When Cd at the Ba position in tetragonal barium titanium oxide is calculated with r2SCAN with HSE06 band edges (remark: the perfect host is probably unstable at 0 K; the carriers may be the host's own; a charge may not be stable), the highest stable charge is 2 e.

We ran r²SCAN on a defect pair of Mg at the Ga position and Fe at the Ga position in gallium(III) nitride (GaN) (charge -1, Cs symmetry, atom: the defect's Mg, with 4 N as neighbours) and found that its single-atom (Einstein) wavenumber (stiffest axis, with all other atoms held) is 405 cm-1, its single-atom (Einstein) wavenumber (middle axis, with all other atoms held) is 397 cm-1 and its single-atom (Einstein) wavenumber (softest axis, with all other atoms held) is 380 cm-1.

When disorder due to antisite defects in trinickel aluminide (Ni3Al) (space group Pm-3m, #221) (chemical long-range order 0.00 (1 ordered, 0 random), spin-polarized from a ferromagnetic start) is calculated with GGA-PBEsol, the root-mean-square displacement of the atoms from their lattice sites is 0.11 Å and the largest principal strain against the perfect crystal at equal volume (in any cell, uncertain by up to 2 points) is 0.6 %.

When substitutional nitrogen on the oxygen site with additional hydrogen in the vicinity of the amorphous Al2O3/bixbyite In2O3(001) interface (in bixbyite In2O3, 7.2 Å from interface 1) is calculated with HSE (remark: one site in one model; the passivant doesn't stay bonded at the defect; a nearby site is lower; a lower state of another sort isn't counted; includes a wider rearrangement of the stack; an unsure charge correction; its depth differs with its charge; this method missed its lab check), the transition level above valence band of bixbyite In2O3 (+6/+5) is 0.67 eV.

We ran HSE06-D3//r2SCAN+rVV10 on acetic acid adsorbed on hydroxylated tetragonal SrTiO3(001), SrO-ended, with 3.3 OH that bridge two Sr and 3.3 lattice OH per nm² (coverage 0.83 per nm², reacted: split into C2H3O2 (on Sr) and H (on O), 1 O-H bond opened) (remark: not checked against measurements; the real surface's reconstruction is left out; the surface is metastable, as it has a lower form; other products may be lower) and found that its reactive adsorption energy from the gas (negative if exothermic) is -2.08 eV.

When a Zn atom (in HOZn; bonded to O, and to 2 O of the surface) of the adsorbed product of the step O-ZnEt* + OH → O-Zn(OH)* + Et (earlier: ZnEt2 binds at O-H and loses Et as C2H6) on hydroxylated wurtzite ZnO(0001), with 5.6 bridging OH per nm² (coverage 0.92 per nm²) is calculated with HSE06 ΔSCF on r2SCAN+rVV10 geometries (remark: not checked against measurements; the slab has an unscreened polarization field; the product may have lower forms), the core-level Zn 2p3/2 binding-energy shift (relative to Zn bonded to 2 C in gaseous ZnEt2) is -3.25 eV.

We ran r²SCAN on an O atom (bonded to 3 In at 2.06 to 2.13 Å) in amorphous In-Ga-Zn oxide (In:Ga:Zn = 3:2:1) (defect-free, quenched sample 6) (remark: such values missed their lab check; a learned potential made the glass) and found that its quadrupole coupling C_Q of ¹⁷O is 5.51 MHz and its field-gradient asymmetry η is 0.20.

We ran ωB97M-V/C-PCM//B3LYP-D4 on the Si-Ge bond-breaking step in wet etching of SiGe (modeled by the Si(OH)F2-GeH3 cluster) by liquid water (pure water, 3 explicit water molecules added, via the associative pathway) (remark: this method missed its lab check; in ωB97M-V/SMD it lies below a neighboring minimum, so is no barrier from that side) and found that its Gibbs energy of the third transition state relative to the separated reactants (2 H transfers, 25 °C) is 58.9 kJ/mol.

When a near-interface Ga dangling bond (3 × N back bonds) with SH added, SiO2 on polar GaN faces (0.6 Å deep in GaN, interface 1, Ga-face (0001) GaN/SiO2) is calculated with HSE (remark: one site in one model; shallow levels aren't counted; a lower structure may be missing; the passivant also bonds to other atoms; a nearby site is lower; a lower state of another sort isn't counted; its depth differs with its charge), the stable charge with the Fermi level at the VBM of GaN is 2 e and the stable charge with the Fermi level at the CBM of GaN is 0.00 e.

We ran HSE on interstitial Si in GaAl3P4 (space group P-43m) (an ordered alloy) (remark: a lower state may be missing; a charge may not be stable; this method missed its lab check) and found that its lowest stable charge is -1 e.

When the post-reaction complex of the gas-phase ligand exchange VCl4 + Al(N(CH3)2)3 → V(N(CH3)2)Cl3 + Al(N(CH3)2)2Cl (multiplicity = 2) is calculated with PW6B95-D3(BJ)//ωB97X-D3(BJ) (remark: not checked against measurements), the enthalpy at 298 K relative to the separated reactants is -252.9 kJ/mol.

We ran PBEsol on rescaled r2SCAN geometries on B migration by the interstitial mechanism in Ni2Al3 (space group P-3m1) (at rest B takes a site of Ni and pushes that atom out) (remark: not checked against measurements; the lowest interstitial has a host atom off its site, which may take a high barrier to reach; in the undisturbed crystal it would dissolve less, bind to vacancies more strongly and perhaps move faster; reaching this path from the most stable site may cost more) and found that its migration barrier for diffusion within the (001) plane (without zero-point energy) is 0.78 eV and its migration barrier for diffusion within the (001) plane (with zero-point energy from r2SCAN) is 0.79 eV.